Relaxed structures from a DFT study of Zn on Al's site at the Sb core of the 30° Shockley partial in AlSb (F-43m)

They can include metastable forms and reference structures, such as a clean host or a free molecule. Learned potentials proposed many of the starting structures, and made any amorphous part.

The defect in the dipole's cell (Al287Sb288Zn, charge -1), relaxed in r2SCAN:
576
Lattice="23.3494 -21.4254 1.0394 22.1577 21.4254 -0.9375 0 0 17.4789" pbc="T T T"
Sb 13.611 10.253 -0.402
Al 16.153 11.132 -0.264
Al 31.294 11.143 -0.329
Sb 18.727 6.681 -0.212
Sb 26.308 6.668 -0.178
Al 21.254 7.561 -0.177
Al 28.823 7.555 -0.237
Sb 21.228 10.236 -0.191
Sb 28.79 10.226 -0.241
Al 23.753 11.123 -0.185
Sb 16.182 13.815 -0.235
Al 18.722 14.699 -0.156
Al 26.274 14.69 -0.178
Al 18.785 4.006 -0.14
Al 26.381 3.996 -0.118
Sb 23.755 13.798 -0.146
Sb 18.792 17.376 -0.064
Sb 26.302 17.364 -0.096
Al 16.544 0.438 0.039
Al 23.995 0.433 0.041
Al 21.331 18.283 -0.037
Sb 14.1 -0.47 0.18
Al 14.143 -3.132 0.295
Al 29.268 -3.116 0.253
Sb 31.91 -7.558 0.421
Sb 34.464 -3.906 0.416
Al 11.687 -6.853 0.503
Al 34.443 -6.611 0.523
Sb 11.718 -4.228 0.516
Sb 9.138 -7.629 0.644
Al 6.648 -3.146 0.775
Al 37.025 -3.063 0.91
Sb 6.697 -0.456 0.931
Al 4.253 0.484 1.042
Sb 44.901 -0.461 1.166
Al 42.402 0.448 1.232
Sb 4.612 3.141 1.319
Sb 37.193 -0.403 1.366
Al 7.188 4.001 1.397
Sb 7.242 6.686 1.495
Al 37.578 4.081 1.616
Sb 37.619 6.742 1.656
Al 9.795 7.549 1.7
Sb 12.431 3.038 1.815
Sb 35.071 3.26 1.809
Al 32.585 7.621 1.805
Sb 32.568 10.28 1.832
Al 12.343 11.174 1.759
Al 14.924 3.999 1.942
Sb 14.911 6.683 1.864
Sb 30.093 6.679 1.939
Sb 17.429 10.248 1.934
Sb 10.492 -0.642 2.02
Al 30.157 4.003 2.004
Sb 22.522 6.669 2.016
Al 17.442 7.569 1.958
Al 25.043 7.554 2.007
Sb 25.01 10.227 1.996
Al 19.962 11.13 1.992
Al 27.528 11.113 1.953
Sb 19.978 13.808 2.031
Sb 27.52 13.782 1.988
Al 22.506 14.699 2.05
Sb 32.74 -0.451 2.119
Sb 20.069 3.112 2.067
Sb 27.651 3.108 2.07
Al 22.589 3.995 2.081
Sb 22.561 17.375 2.142
Al 25.087 18.282 2.117
Sb 25.3 -0.459 2.22
Al 20.221 0.442 2.245
Al 27.81 0.435 2.181
Sb 17.717 -0.446 2.294
Zn 12.849 0.462 2.28
Sb 20.401 -18.297 2.395
Al 22.922 -17.391 2.358
Sb 22.993 -14.715 2.441
Al 22.988 -6.687 2.449
Sb 22.926 -4.014 2.376
Al 17.864 -3.116 2.406
Al 25.447 -3.129 2.381
Al 17.972 -13.804 2.506
Al 25.522 -13.825 2.452
Sb 17.976 -11.134 2.534
Sb 25.547 -11.147 2.482
Al 28.08 -10.261 2.53
Al 20.493 -10.247 2.484
Sb 20.468 -7.574 2.466
Sb 28.072 -7.582 2.5
Sb 15.365 -4.022 2.502
Sb 30.563 -4.009 2.48
Al 33.09 -3.074 2.532
Al 15.417 -6.691 2.551
Al 30.604 -6.686 2.581
Al 10.391 -3.244 2.613
Al 35.055 0.721 2.618
Sb 33.164 -11.177 2.688
Al 12.935 -10.283 2.676
Sb 12.921 -7.623 2.712
Sb 35.715 -7.553 2.74
Al 7.872 -6.755 2.843
Sb 7.888 -4.096 2.907
Al 38.265 -6.699 2.979
Al 8.199 0.429 2.987
Sb 38.325 -4.019 3.07
Al 40.888 -3.142 3.169
Sb 3.083 -0.461 3.237
Al 0.591 0.457 3.301
Sb 41.151 -0.472 3.398
Al 38.654 0.402 3.502
Sb 8.51 3.069 3.561
Sb 38.802 3.103 3.75
Al 11.095 3.91 3.91
Sb 11.071 6.619 3.917
Al 36.366 7.613 3.861
Al 33.867 4.18 4.006
Sb 33.828 6.819 3.996
Al 13.606 7.552 4.022
Sb 13.61 10.251 3.97
Al 31.309 11.141 4.037
Al 28.831 7.567 4.128
Sb 28.797 10.238 4.127
Al 16.149 11.138 4.108
Sb 16.173 13.822 4.14
Sb 16.24 3.104 4.163
Sb 31.425 3.108 4.176
Al 18.771 3.992 4.23
Al 26.382 3.996 4.248
Sb 18.719 6.671 4.157
Sb 26.317 6.671 4.188
Al 21.248 7.557 4.194
Sb 21.228 10.234 4.178
Al 23.754 11.124 4.185
Sb 23.766 13.802 4.222
Al 18.713 14.7 4.219
Al 26.289 14.697 4.189
Al 31.519 0.412 4.329
Sb 23.871 3.107 4.273
Sb 18.772 17.377 4.319
Sb 26.344 17.376 4.271
Al 21.309 18.281 4.34
Sb 21.532 -0.454 4.416
Sb 29.019 -0.46 4.411
Al 24.034 0.437 4.395
Sb 24.167 -18.29 4.537
Sb 13.857 -0.467 4.542
Al 16.371 0.434 4.452
Al 19.146 -17.399 4.597
Al 26.706 -17.389 4.551
Sb 26.783 -14.711 4.64
Al 21.732 -13.823 4.634
Sb 24.257 -7.58 4.643
Sb 19.145 -4.017 4.584
Sb 26.728 -4.023 4.589
Al 21.654 -3.124 4.552
Al 29.254 -3.122 4.63
Sb 19.214 -14.719 4.673
Al 29.325 -13.827 4.708
Sb 21.749 -11.145 4.666
Sb 29.36 -11.142 4.728
Al 16.719 -10.251 4.73
Al 24.274 -10.256 4.663
Sb 16.695 -7.583 4.718
Al 19.205 -6.687 4.653
Al 26.786 -6.697 4.671
Al 14.101 -3.11 4.686
Sb 14.213 -11.158 4.828
Al 31.9 -10.25 4.848
Sb 31.915 -7.554 4.79
Sb 34.483 -3.904 4.78
Al 11.626 -6.682 4.878
Al 34.45 -6.61 4.889
Sb 11.591 -3.991 4.882
Sb 9.132 -7.618 5.011
Al 6.714 -3.155 5.135
Sb 6.982 -0.473 5.234
Al 35.115 0.72 5.234
Al 37.066 -3.097 5.259
Al 4.456 0.452 5.374
Sb 44.821 -0.461 5.561
Al 42.323 0.45 5.639
Sb 37.43 -0.471 5.715
Sb 4.643 3.126 5.678
Al 7.206 3.996 5.734
Sb 7.251 6.682 5.852
Al 37.606 4.083 5.955
Sb 37.628 6.744 6.025
Sb 35.116 3.236 6.134
Al 9.797 7.551 6.061
Al 12.343 11.176 6.128
Sb 12.396 3.037 6.206
Sb 14.895 6.659 6.237
Al 32.578 7.63 6.208
Sb 32.565 10.287 6.215
Al 14.938 3.97 6.32
Al 30.146 4.008 6.342
Sb 30.087 6.683 6.308
Al 17.433 7.554 6.326
Sb 17.424 10.236 6.301
Al 27.53 11.11 6.323
Sb 20.076 3.112 6.43
Sb 27.642 3.108 6.439
Al 22.596 3.996 6.448
Sb 22.526 6.67 6.383
Al 25.046 7.554 6.373
Sb 25.011 10.227 6.365
Al 19.959 11.122 6.36
Sb 19.981 13.8 6.396
Sb 27.517 13.78 6.363
Al 22.509 14.696 6.414
Sb 32.96 -0.39 6.472
Sb 22.569 17.373 6.5
Al 25.094 18.286 6.471
Sb 17.76 -0.456 6.592
Sb 25.269 -0.462 6.61
Al 20.256 0.443 6.578
Al 27.768 0.435 6.582
Al 22.91 -17.39 6.731
Sb 20.385 -18.296 6.769
Sb 22.987 -14.714 6.812
Al 25.516 -13.817 6.823
Sb 20.467 -7.575 6.842
Al 22.986 -6.689 6.823
Sb 15.379 -4.043 6.843
Sb 22.923 -4.017 6.751
Sb 30.589 -3.986 6.844
Al 17.875 -3.125 6.76
Al 25.442 -3.131 6.754
Al 12.696 0.411 6.79
Al 17.978 -13.801 6.873
Sb 17.978 -11.132 6.907
Sb 25.547 -11.139 6.851
Al 28.082 -10.253 6.902
Al 20.494 -10.247 6.857
Sb 28.081 -7.572 6.869
Al 15.427 -6.71 6.908
Al 30.616 -6.67 6.948
Al 33.121 -3.04 6.889
Al 12.935 -10.288 7.011
Sb 12.924 -7.629 7.004
Sb 33.166 -11.176 7.058
Sb 35.71 -7.551 7.113
Al 7.871 -6.764 7.22
Al 10.383 -3.277 7.188
Sb 7.869 -4.104 7.312
Al 38.258 -6.694 7.361
Sb 38.305 -4.013 7.468
Sb 3.128 -0.454 7.528
Al 40.866 -3.132 7.553
Al 0.63 0.458 7.616
Al 8.014 0.478 7.551
Sb 10.387 -0.66 7.809
Sb 41.057 -0.455 7.821
Al 38.552 0.476 7.963
Sb 8.467 3.111 7.95
Sb 38.786 3.15 8.136
Al 36.362 7.618 8.228
Al 11.065 3.919 8.315
Al 33.866 4.058 8.348
Sb 11.065 6.623 8.286
Sb 13.61 10.249 8.338
Sb 33.853 6.729 8.354
Al 13.604 7.552 8.394
Al 31.294 11.142 8.411
Sb 16.273 3.11 8.539
Sb 31.39 3.135 8.534
Sb 18.727 6.681 8.526
Al 28.823 7.555 8.502
Sb 21.228 10.236 8.548
Sb 28.79 10.226 8.499
Al 16.152 11.13 8.475
Sb 16.182 13.813 8.504
Al 31.605 0.473 8.615
Sb 23.868 3.105 8.646
Al 18.795 4.007 8.597
Al 26.381 3.996 8.621
Sb 26.308 6.668 8.561
Al 21.256 7.561 8.562
Al 23.753 11.122 8.554
Sb 23.756 13.798 8.594
Al 18.721 14.698 8.583
Al 26.275 14.689 8.561
Sb 26.302 17.364 8.644
Sb 29.098 -0.449 8.744
Sb 18.791 17.375 8.676
Al 21.33 18.283 8.703
Sb 21.49 -0.453 8.799
Al 23.999 0.433 8.78
Al 16.574 0.451 8.787
Sb 24.177 -18.29 8.897
Al 26.716 -17.391 8.906
Al 21.644 -3.124 8.924
Sb 14.12 -0.489 8.888
Al 19.146 -17.393 8.975
Sb 19.213 -14.716 9.046
Sb 26.786 -14.713 9
Al 21.732 -13.821 9.006
Sb 21.754 -11.145 9.036
Al 24.278 -10.254 9.034
Sb 24.265 -7.578 9.012
Al 19.195 -6.688 9.025
Al 26.793 -6.69 9.039
Sb 19.132 -4.015 8.958
Sb 26.74 -4.015 8.955
Al 14.148 -3.169 9.042
Al 29.268 -3.116 8.992
Al 29.33 -13.838 9.07
Sb 29.36 -11.151 9.096
Al 16.708 -10.255 9.102
Sb 16.681 -7.585 9.095
Sb 14.191 -11.138 9.197
Al 31.898 -10.254 9.217
Sb 31.91 -7.558 9.161
Al 11.688 -6.864 9.24
Sb 11.714 -4.236 9.248
Sb 34.463 -3.907 9.155
Al 34.443 -6.611 9.263
Sb 9.137 -7.63 9.382
Al 6.649 -3.15 9.511
Al 37.025 -3.063 9.649
Sb 6.704 -0.457 9.669
Al 4.255 0.483 9.782
Sb 44.9 -0.462 9.905
Al 42.401 0.448 9.971
Sb 37.193 -0.403 10.105
Sb 4.612 3.141 10.059
Al 7.185 4.006 10.132
Sb 7.239 6.689 10.234
Al 37.578 4.081 10.355
Sb 37.619 6.742 10.395
Al 9.793 7.545 10.44
Sb 35.071 3.26 10.549
Al 32.586 7.62 10.544
Al 12.343 11.171 10.499
Sb 12.439 3.071 10.566
Sb 14.909 6.679 10.605
Sb 32.568 10.28 10.571
Sb 10.441 -0.67 10.736
Al 14.968 3.998 10.69
Al 30.157 4.003 10.744
Sb 30.093 6.679 10.678
Al 17.444 7.565 10.698
Al 25.045 7.556 10.746
Sb 17.428 10.245 10.674
Sb 25.012 10.229 10.736
Al 19.961 11.128 10.731
Al 27.531 11.115 10.692
Sb 27.523 13.786 10.728
Sb 20.073 3.113 10.807
Sb 27.652 3.108 10.809
Al 22.594 3.997 10.82
Sb 22.524 6.67 10.756
Sb 19.978 13.806 10.771
Al 22.506 14.698 10.789
Sb 32.74 -0.45 10.859
Al 27.813 0.436 10.92
Sb 22.561 17.374 10.881
Al 25.086 18.281 10.857
Sb 17.732 -0.451 11.035
Sb 25.304 -0.459 10.959
Al 12.829 0.444 11.004
Al 20.237 0.444 10.984
Sb 20.401 -18.297 11.135
Al 22.922 -17.392 11.097
Sb 22.929 -4.016 11.115
Al 17.877 -3.123 11.145
Al 25.45 -3.129 11.12
Sb 22.992 -14.715 11.181
Al 17.973 -13.806 11.245
Al 25.521 -13.825 11.191
Sb 25.546 -11.147 11.221
Al 20.494 -10.249 11.223
Sb 20.471 -7.577 11.205
Sb 28.071 -7.582 11.24
Al 22.99 -6.689 11.188
Sb 15.377 -4.033 11.244
Sb 30.563 -4.008 11.219
Sb 17.978 -11.138 11.273
Al 28.079 -10.261 11.269
Al 15.422 -6.706 11.292
Al 30.603 -6.685 11.32
Al 33.089 -3.074 11.271
Sb 33.164 -11.18 11.428
Al 12.936 -10.286 11.415
Al 10.406 -3.283 11.363
Al 35.054 0.721 11.358
Sb 12.922 -7.625 11.452
Sb 35.714 -7.554 11.479
Al 7.877 -6.754 11.582
Sb 7.889 -4.091 11.647
Al 38.264 -6.7 11.719
Al 8.167 0.455 11.743
Sb 38.324 -4.02 11.809
Al 40.887 -3.143 11.909
Sb 3.083 -0.461 11.976
Al 0.59 0.457 12.039
Sb 41.15 -0.473 12.136
Al 38.653 0.401 12.241
Sb 8.506 3.082 12.304
Sb 38.802 3.103 12.49
Al 36.366 7.612 12.601
Al 11.089 3.904 12.694
Al 33.867 4.18 12.745
Sb 11.074 6.612 12.655
Sb 33.828 6.819 12.736
Sb 13.61 10.248 12.709
Al 13.609 7.549 12.769
Al 16.149 11.136 12.848
Al 31.31 11.141 12.777
Sb 16.252 3.109 12.919
Sb 31.425 3.108 12.916
Sb 18.721 6.673 12.899
Sb 26.318 6.672 12.928
Al 21.251 7.558 12.934
Al 28.832 7.568 12.868
Sb 21.229 10.235 12.918
Sb 28.797 10.239 12.867
Al 23.755 11.125 12.924
Sb 16.172 13.821 12.879
Al 26.289 14.697 12.93
Sb 23.873 3.108 13.014
Al 18.786 3.996 12.974
Al 26.384 3.997 12.987
Sb 23.767 13.803 12.961
Al 18.713 14.699 12.958
Sb 26.344 17.377 13.01
Al 24.04 0.437 13.135
Al 31.519 0.412 13.069
Sb 18.771 17.376 13.058
Al 21.308 18.281 13.079
Sb 21.539 -0.455 13.156
Sb 29.019 -0.459 13.151
Al 16.404 0.443 13.189
Sb 24.167 -18.29 13.277
Al 19.146 -17.399 13.336
Al 26.706 -17.388 13.292
Sb 19.151 -4.02 13.326
Sb 26.729 -4.023 13.329
Al 21.659 -3.126 13.291
Sb 13.874 -0.467 13.316
Sb 19.214 -14.72 13.413
Sb 26.782 -14.71 13.379
Al 21.732 -13.823 13.374
Al 29.323 -13.826 13.449
Sb 21.75 -11.146 13.406
Al 24.274 -10.256 13.403
Sb 24.258 -7.58 13.383
Al 19.209 -6.691 13.392
Al 26.786 -6.697 13.411
Al 14.102 -3.136 13.42
Al 29.254 -3.121 13.37
Sb 29.359 -11.142 13.467
Al 16.721 -10.256 13.469
Sb 16.699 -7.589 13.459
Sb 31.915 -7.554 13.528
Sb 34.482 -3.904 13.519
Sb 14.214 -11.159 13.568
Al 31.899 -10.249 13.586
Al 11.629 -6.69 13.62
Al 34.45 -6.61 13.628
Sb 11.592 -3.995 13.639
Sb 9.132 -7.617 13.753
Al 6.714 -3.154 13.88
Al 37.066 -3.096 13.998
Sb 6.979 -0.471 13.985
Al 35.115 0.72 13.973
Al 4.451 0.453 14.115
Sb 44.819 -0.462 14.299
Al 42.322 0.45 14.377
Sb 4.643 3.127 14.419
Sb 37.43 -0.471 14.454
Al 7.205 3.998 14.491
Sb 7.251 6.684 14.591
Al 37.605 4.083 14.695
Sb 37.628 6.744 14.765
Al 9.798 7.552 14.803
Sb 35.116 3.236 14.873
Al 32.579 7.631 14.948
Al 12.343 11.177 14.868
Sb 12.395 3.039 14.969
Sb 14.896 6.659 14.982
Sb 30.087 6.684 15.048
Sb 17.424 10.236 15.041
Sb 32.565 10.288 14.955
Al 14.939 3.97 15.077
Al 30.146 4.009 15.081
Sb 22.527 6.671 15.124
Al 17.433 7.554 15.069
Al 25.047 7.554 15.112
Sb 25.011 10.227 15.105
Al 19.959 11.122 15.1
Al 27.53 11.11 15.063
Sb 19.98 13.8 15.136
Sb 27.517 13.78 15.103
Sb 32.96 -0.39 15.212
Sb 20.079 3.113 15.176
Sb 27.642 3.108 15.179
Al 22.598 3.997 15.189
Al 22.509 14.696 15.154
Sb 22.569 17.373 15.239
Al 25.093 18.287 15.211
Sb 17.765 -0.456 15.333
Al 20.259 0.443 15.314
Al 27.768 0.435 15.322
Sb 25.269 -0.462 15.352
Sb 20.384 -18.296 15.509
Al 22.909 -17.39 15.471
Sb 22.923 -4.017 15.493
Al 17.875 -3.126 15.497
Al 25.442 -3.131 15.495
Sb 22.987 -14.713 15.552
Al 17.978 -13.801 15.613
Al 25.515 -13.816 15.563
Sb 17.978 -11.132 15.649
Sb 25.547 -11.139 15.591
Al 28.082 -10.253 15.642
Al 20.494 -10.246 15.597
Sb 20.467 -7.574 15.583
Sb 28.081 -7.572 15.609
Al 15.428 -6.709 15.644
Al 22.986 -6.689 15.563
Sb 15.378 -4.042 15.585
Sb 30.589 -3.986 15.584
Al 33.121 -3.039 15.629
Al 12.681 0.416 15.581
Sb 12.925 -7.629 15.749
Al 30.617 -6.67 15.688
Sb 33.166 -11.175 15.793
Al 12.935 -10.287 15.751
Sb 35.71 -7.55 15.851
Al 10.379 -3.266 15.946
Al 7.87 -6.763 15.962
Al 38.258 -6.694 16.1
Sb 7.869 -4.104 16.055
Sb 38.305 -4.012 16.207
Al 40.866 -3.132 16.292
Sb 3.123 -0.454 16.267
Al 8.017 0.483 16.302
Al 0.627 0.458 16.353
Sb 10.375 -0.661 16.577
Sb 41.057 -0.455 16.56
Al 38.552 0.476 16.703
Sb 8.477 3.116 16.695
Sb 38.786 3.15 16.875
Sb 11.063 6.632 17.022
Al 36.362 7.619 16.968
Al 11.08 3.929 17.097
Al 33.866 4.059 17.088
Sb 33.853 6.73 17.094
Al 13.602 7.557 17.139
Sb 16.268 3.106 17.289
Sb 31.39 3.136 17.274
Al 31.605 0.473 17.355
Sb 23.867 3.105 17.387
Sb 21.485 -0.452 17.54
Sb 29.097 -0.45 17.485
Sb 24.176 -18.29 17.636
Al 26.715 -17.39 17.648
Al 19.146 -17.393 17.715
Sb 26.787 -14.713 17.739
Al 21.732 -13.821 17.746
Sb 19.127 -4.012 17.699
Sb 26.74 -4.015 17.695
Al 21.639 -3.123 17.663
Sb 19.213 -14.715 17.786
Al 29.332 -13.839 17.813
Sb 29.361 -11.151 17.835
Sb 21.754 -11.144 17.776
Al 16.707 -10.25 17.841
Al 24.278 -10.253 17.774
Sb 16.678 -7.58 17.835
Sb 24.264 -7.577 17.752
Al 19.191 -6.684 17.765
Al 26.793 -6.69 17.779
Sb 14.19 -11.137 17.937
Al 31.899 -10.254 17.955
